Computed values

## clean Mo(110), surface Mo atom (bonded to 10 Mo, and to C of the adsorbate; level with the adsorbate-free surface's top heavy atom) beside intact adsorbed Mo(C6H6)2, θ = 0.89 nm⁻²
r2SCAN+rVV10 results
remark: partly dissociated, with a bond stretched by over 18%; at best metastable, as a reacted form is lower
shortest Mo–Mo bond length: 2.64 Å
longest Mo–Mo bond length: 3.20 Å
Mo(surface)-C(adsorbate) bond distance: 2.42 Å